First-principles data

We ran PBEsol on the (11-20) surface of Mo2Ru3Ni (P-6m2) (4.1 Å film) and found that its work function is 4.24 eV.